formula & symmetry & theory & shear elastic modulus [GPa] & modulus of elasticity [GPa] \\
\hline
Fe2Co3Si & P-3m1 & r²SCAN & 122 & 307 \\
ReW$_{2}$Ti & F-43m & r²SCAN & 122 & 320 \\
Ni$_{3}$Mo$_{2}$O$_{11}$Te & C2/m & r²SCAN+U & 53 & 136 \\
NiZnLa$_{2}$O$_{6}$ & R-3 & r²SCAN+U & 62 & 166 \\